DFT results

formula & space group & case & theory & remark & result \\
\hline
tetragonal intermetallic Os2Al3 & I4/mmm & O interstitial & DFT-r2SCAN & not checked against measurements & formation energy relative to the most stable O site in the extreme Os-rich limit, where a native defect has zero formation energy 0.17 eV; formation energy relative to the most stable O site in the extreme Al-rich limit, where a native defect has zero formation energy 1.74 eV; defect formation energy relative to the lowest-energy O site, with chemical potentials halfway between their extremes 0.96 eV \\
trigonal intermetallic Pd2Al3 & P-3m1 & off-center O on the Pd site & DFT-PBEsol & not checked against measurements & formation energy relative to the most stable O site in the extreme Pd-rich limit, where a native defect has zero formation energy 0.00 eV; formation energy relative to the most stable O site in the extreme Al-rich limit, where a native defect has zero formation energy 0.00 eV; defect formation energy relative to the lowest-energy O site, with chemical potentials halfway between their extremes 0.00 eV \\